InGaZnO4 in P2/m, interstitial Ga, Ga and Zn ordered in rows, charge +3, atom: Ga with 5 O at 1.86 to 2.05 Å and 1 Zn at 2.61 Å, part of the defect; PBEsol ΔSCF on r2SCAN geometries (remark: such values missed their lab check, which had only other elements; metastable, as the same atoms form a lower defect); core-level Ga 2p binding-energy shift (relative to the perfect crystal): 1.29 eV